First-principles data

At the r2SCAN meta-GGA level, intergranular silicon diffusion along the Σ3(111)[1-10] symmetrical tilt boundary in fcc iridium (remark: this method missed its lab check) shows a segregation energy from its most stable site in bulk Ir (negative if bound) of -0.12 eV.